Calculated properties

Within GGA-PBEsol, CuAgZn₂ (Fm-3m, #225) is found to have a wavenumber of the lowest-lying optical phonon at the Brillouin zone centre (negative if imaginary) of 122.3 cm-1. Within HISS, gamma-CuTi-type TiAg (+0.8% axial strain in the [110] direction) is found to have a wavenumber of the lowest-lying optical phonon at the Brillouin zone centre (negative if imaginary) of 89.44 cm-1. MgCd₄Te₅ (I-4m2, #119) was studied in HSE06, where its wavenumber of the lowest-lying optical phonon at the Brillouin zone centre (negative if imaginary) equals 30.77 cm-1. Within HSE06, KCoO2 (P4/nmm) (-1% biaxial strain in the (001) plane) (remark: not the ground state) is found to have a wavenumber of the lowest-lying optical phonon at the Brillouin zone centre (negative if imaginary) of 105.2 cm-1. Within r²SCAN, GaIn₃P₄ (Pmn2₁, #31) is found to have a wavenumber of the lowest-lying optical phonon at the Brillouin zone centre (negative if imaginary) of 55.64 cm-1. SiC (Pnnm) (at 9 GPa) was studied in GGA-PBEsol, where its wavenumber of the lowest-lying optical phonon at the Brillouin zone centre (negative if imaginary) equals 178.8 cm-1. Within rVV10, AuIn₂SbTe₂ (I-4m2, #119) is found to have a wavenumber of the lowest-lying optical phonon at the Brillouin zone centre (negative if imaginary) of 13.70 cm-1. LaIrGa₅ (P4/mmm, #123) (cell parameters taken from LaCoGa₅) was studied in r²SCAN, where its wavenumber of the lowest-lying optical phonon at the Brillouin zone centre (negative if imaginary) equals 70.08 cm-1. WZnAl₂ (I-4m2, #119) (-2% (001) biaxial strain) was studied in SOGGA, where its wavenumber of the lowest-lying optical phonon at the Brillouin zone centre (negative if imaginary) equals 138.4 cm-1. Sr2ScNbO6 (Fm-3m) was studied in GGA-PBEsol, where its wavenumber of the lowest-lying optical phonon at the Brillouin zone centre (negative if imaginary) equals -158.3 cm-1, its mean electronic dielectric constant ε∞ equals 4.960, its zero-frequency electronic refractive index (directional average) equals 2.227 and its refractive index difference ne − no equals 0.000. Within SG4, Ag₂HgGeTe₄ (I-4, #82) (+1.5% (001) biaxial strain) is found to have a wavenumber of the lowest-lying optical phonon at the Brillouin zone centre (negative if imaginary) of 18.36 cm-1. Within MACE-MPA-0 (machine-learned potential), BaPtTlSn₂ (Imm2, #44) is found to have a wavenumber of the lowest-lying optical phonon at the Brillouin zone centre (negative if imaginary) of 41.98 cm-1.